Crystal & Symmetry & Case & Method & net spin magnetic moment per cell [Bohr magnetons] & Maximum site-projected spin moment [Bohr magnetons] \\
\hline
ZnO & F-43m & As substituting for O, 1 in 16 & DFT (r2SCAN) & 1 & 0.257 \\